Pca2₁ ZrO2 with 6.25% In on cation sites, compensated by vacancies on 1.56% of O sites ((001) film, 0% biaxial strain, Zr30In2O63 SQS cell, single domain, axis 1 = long axis, axis 3 ∥ P (fluorite reference)) was studied in r2SCAN+rVV10 (remark: not checked against measurements), where its stiffness tensor element c11 equals 360 GPa, its stiffness tensor element c22 equals 379 GPa, its stiffness tensor element c33 equals 378 GPa, its stiffness tensor element c23 equals 129 GPa, its stiffness tensor element c13 equals 113 GPa and its stiffness tensor element c12 equals 145 GPa.
Within r2SCAN+rVV10, polar Pca2₁ Hf0.5Zr0.5O2 with anion-site N at 9.38% and charge-compensating O vacancies at 4.69% of the O sites (cell and ions relaxed to zero stress, single Hf16Zr16O55N6 SQS cell, single-domain state, 1 along the long axis, 3 along P measured from the fluorite phase) (remark: not checked against measurements; a more distorted form of the stress-free polar phase is lower) is found to have a stiffness tensor element c11 of 375 GPa, a stiffness tensor element c22 of 418 GPa, a stiffness tensor element c33 of 397 GPa, a stiffness tensor element c23 of 143 GPa, a stiffness tensor element c13 of 122 GPa and a stiffness tensor element c12 of 153 GPa.
Within r2SCAN+rVV10, charge-compensated Al/Sc co-doped polar orthorhombic HfO2 (Pca2_1) with Al on 6.25% and Sc on 6.25% of cation sites and vacancies on 3.12% of O sites (cell and ions relaxed to zero stress, single Hf28Al2Sc2O62 SQS cell, single-domain state, 1 along the long axis, 3 along P measured from the fluorite phase) (remark: not checked against measurements) is found to have a stiffness tensor element c11 of 311 GPa, a stiffness tensor element c22 of 393 GPa, a stiffness tensor element c33 of 401 GPa, a stiffness tensor element c23 of 137 GPa, a stiffness tensor element c13 of 84 GPa and a stiffness tensor element c12 of 125 GPa.
Within r2SCAN+rVV10, wurtzite GaN with Sc on 50% of the cation sites ((0001) film at -3% biaxial strain, one quasi-random Ga24Sc24N48 cell, single domain) (remark: not checked against measurements) is found to have a stiffness tensor element c11 of 281 GPa, a stiffness tensor element c12 of 160 GPa, a stiffness tensor element c13 of 137 GPa, a stiffness tensor element c33 of 233 GPa and a stiffness tensor element c44 of 61 GPa.
Within r2SCAN meta-GGA, wurtzite Al0.67Sc0.33N with Ti on 8.33% of the cation sites and C on 8.33% of the anion sites (stress-free, one quasi-random Al28Sc16Ti4C4N44 cell, single domain) (remark: not checked against measurements) is found to have a stiffness tensor element c11 of 302 GPa, a stiffness tensor element c12 of 153 GPa, a stiffness tensor element c13 of 133 GPa, a stiffness tensor element c33 of 188 GPa and a stiffness tensor element c44 of 107 GPa.
Within DFT (PBEsol), ZrO2:Sn (Pca2₁, Sn on 3.12% of cation sites) (cell and ions relaxed to zero stress, single Zr31SnO64 SQS cell, single-domain state, 1 along the long axis, 3 along P measured from the fluorite phase) (remark: not checked against measurements) is found to have a stiffness tensor element c11 of 351 GPa, a stiffness tensor element c22 of 372 GPa, a stiffness tensor element c33 of 360 GPa, a stiffness tensor element c23 of 123 GPa, a stiffness tensor element c13 of 104 GPa and a stiffness tensor element c12 of 139 GPa.
Within r2SCAN+rVV10, Mg/Ta co-substituted wurtzite AlN with cation-site fractions of 16.7% Mg and 8.33% Ta ((0001) film, -1% biaxial strain, one Al36Mg8Ta4N48 SQS, single-domain) (remark: not checked against measurements) is found to have a stiffness tensor element c11 of 355 GPa, a stiffness tensor element c12 of 146 GPa, a stiffness tensor element c13 of 114 GPa, a stiffness tensor element c33 of 313 GPa and a stiffness tensor element c44 of 99 GPa.
Within DFT (PBEsol), cation-deficient wurtzite Al0.75Sc0.25N with 6.25% of cation sites vacant to compensate Si on 18.8% of cation sites (zero pressure, one Al24Sc12Si9N48 SQS, single-domain state) (remark: not checked against measurements) is found to have a stiffness tensor element c11 of 292 GPa, a stiffness tensor element c12 of 142 GPa, a stiffness tensor element c13 of 111 GPa, a stiffness tensor element c33 of 183 GPa and a stiffness tensor element c44 of 99 GPa.
Within DFT (PBEsol), wurtzite AlN alloyed with Sc at 37.5% of the cation sites (zero pressure, one Al30Sc18N48 SQS, single-domain state) is found to have a stiffness tensor element c11 of 289 GPa, a stiffness tensor element c12 of 149 GPa, a stiffness tensor element c13 of 136 GPa, a stiffness tensor element c33 of 167 GPa and a stiffness tensor element c44 of 97 GPa.
Ca/O co-substituted wurtzite Al0.67Sc0.33N (8.33% of cation sites Ca, 8.33% of anion sites O) (zero pressure, one Al28Sc16Ca4N44O4 SQS, single-domain state) was studied in DFT (PBEsol) (remark: not checked against measurements), where its stiffness tensor element c11 equals 255 GPa, its stiffness tensor element c12 equals 142 GPa, its stiffness tensor element c13 equals 127 GPa, its stiffness tensor element c33 equals 176 GPa and its stiffness tensor element c44 equals 86 GPa.
polar Pca2₁ HfO2 with anion-site N at 9.38% and charge-compensating O vacancies at 4.69% of the O sites (at zero stress, Hf32O55N6 supercell without domain walls, tensor axes: 1 long axis, 3 along P (P = 0 in fluorite)) was studied in DFT (PBEsol) (remark: not checked against measurements), where its stiffness tensor element c11 equals 372 GPa, its stiffness tensor element c22 equals 394 GPa, its stiffness tensor element c33 equals 421 GPa, its stiffness tensor element c23 equals 142 GPa, its stiffness tensor element c13 equals 119 GPa and its stiffness tensor element c12 equals 146 GPa.
Pca2₁ ZrO2 with 3.12% Mg on cation sites, compensated by vacancies on 1.56% of O sites ((111) film, 0% biaxial strain, Zr31MgO63 SQS cell, single domain, axis 1 = long axis, axis 3 ∥ P (fluorite reference)) was studied in DFT-LDA (remark: not checked against measurements), where its stiffness tensor element c11 equals 379 GPa, its stiffness tensor element c22 equals 382 GPa, its stiffness tensor element c33 equals 373 GPa, its stiffness tensor element c23 equals 131 GPa, its stiffness tensor element c13 equals 125 GPa and its stiffness tensor element c12 equals 156 GPa.